r²SCAN+D3(BJ)-ATM+SOC predicts that CsIBr (space group Cm) has a mixing enthalpy with respect to C2/m CsBr2 and C2/m CsI2 of -4.273 meV per atom.
HSE06 hybrid DFT predicts that Bi2RuNaO6 (space group R3) has an electronic DOS in a window of about ±0.4 eV centered on the Fermi energy of 0.317 states/eV per atom.
DFT (PBEsol) predicts that a neutral O vacancy (5-fold site) in Dion–Jacobson phase Nb3Sr2CsO10 (32-site supercell) (remark: doubtful) has a total spin moment per cell of 0.306 Bohr magnetons and a largest local magnetic moment (spin contribution) of 0.041 Bohr magnetons.
SOGGA predicts that the (001) SnSr2 surface (space group Pnma) (10.0 Å thick) has an electron affinity of 2.35 eV.